Computed values

DFT-r2SCAN predicts that LiCl (P63mc) has a r2SCAN electronic dielectric constant of 2.38. As measured, LiCl (Fm-3m) has an electronic permittivity of 2.75. DFT-r2SCAN predicts that Li2HgSiO4 (I-42m, no. 121) has a r2SCAN electronic dielectric constant of 3.68. DFT-r2SCAN gives Mg2SnGeP4 (I-4, no. 82) a r2SCAN electronic dielectric constant of 8.28. DFT-r2SCAN predicts that BiO2 (C2/c) has a r2SCAN electronic dielectric constant of 6.08. DFT-r2SCAN gives Li2Tl2GeTe4 (Fmm2) a r2SCAN electronic dielectric constant of 10.02. DFT-r2SCAN gives Zn(N3)2 (P21/c) a r2SCAN electronic dielectric constant of 3.03. DFT-r2SCAN predicts that Ba3Lu2O6 (I4/mmm, no. 139) has a r2SCAN electronic dielectric constant of 3.92. DFT-r2SCAN predicts that CaYAlSiO6 (Pc) has a r2SCAN electronic dielectric constant of 3.72. DFT-r2SCAN gives CaHgO2 (R-3m, no. 166) a r2SCAN electronic dielectric constant of 3.97. DFT-r2SCAN gives LiLa(CN2)2 (P2_1/m, no. 11) a r2SCAN electronic dielectric constant of 4.02. DFT-r2SCAN predicts that Ga4Sb3As (I-42m) has a r2SCAN electronic dielectric constant of 14.54. Experimentally, GaAs0.25Sb0.75 (alloy) has an electronic permittivity of 12.1 (film, 77 K, spectral thermal emittance). DFT-r2SCAN gives Ge2SeS (P21/m) a r2SCAN electronic dielectric constant of 12.07. DFT-r2SCAN gives RaY2F8 (C2/m) a r2SCAN electronic dielectric constant of 2.47. DFT-r2SCAN gives perovskite strontium stannate (Pnma, no. 62) a r2SCAN electronic dielectric constant of 3.98. DFT-r2SCAN predicts that Cu2BeSnTe4 (I-4) has a r2SCAN electronic dielectric constant of 13.18. DFT-r2SCAN predicts that K3SmO3 (Imma, no. 74) has a r2SCAN electronic dielectric constant of 3.03. DFT-r2SCAN gives Ag2CdSiSe2S2 (C2, no. 5) a r2SCAN electronic dielectric constant of 6.51. DFT-r2SCAN gives CuGaCl4 (P-42c, no. 112) a r2SCAN electronic dielectric constant of 3.31. DFT-r2SCAN gives zinc hexafluorostannate (R-3, no. 148) a r2SCAN electronic dielectric constant of 2.26. DFT-r2SCAN predicts that CaNb2O(P4O13)(P2O7) (C2/m, no. 12) has a r2SCAN electronic dielectric constant of 3.11. DFT-r2SCAN gives Si3As4 (I-42m, no. 121) a r2SCAN electronic dielectric constant of 12.97. DFT-r2SCAN predicts that CaBi4O9 (P2/c) has a r2SCAN electronic dielectric constant of 5.91. DFT-r2SCAN gives TaSbO4 (I4_1/amd, no. 141) a r2SCAN electronic dielectric constant of 5.30. DFT-r2SCAN predicts that ordered Ba0.25Sr0.75O (Pm-3m, no. 221) has a r2SCAN electronic dielectric constant of 3.62. DFT-r2SCAN predicts that Bi4Ta2O11 (P-1, no. 2) has a r2SCAN electronic dielectric constant of 5.74. DFT-r2SCAN predicts that Zr3WN6 (Ia-3, no. 206) has a r2SCAN electronic dielectric constant of 11.03. DFT-r2SCAN predicts that Li2HgSiTe4 (I-42m, no. 121) has a r2SCAN electronic dielectric constant of 7.68. DFT-r2SCAN predicts that RbLuZnSe3 (Cmcm, no. 63) has a r2SCAN electronic dielectric constant of 5.09. DFT-r2SCAN gives SbSiTe3 (R-3, no. 148) a r2SCAN electronic dielectric constant of 15.65. DFT-r2SCAN predicts that YInS3 (P21/m) has a r2SCAN electronic dielectric constant of 5.26. DFT-r2SCAN gives hexagonal lithium peroxide a r2SCAN electronic dielectric constant of 2.88. DFT-r2SCAN gives Al2GeTe (I-42d, no. 122) a r2SCAN electronic dielectric constant of 10.07.